{"compound": "Ti3Nb2N5", "space_group": "R-3m, #166", "system": "keeping the Hf3Nb2N5 lattice", "method": "rev-vdW-DF2", "electronic DOS in a window of about ±0.2 eV centered on the Fermi energy [states/eV per atom]": 0.482}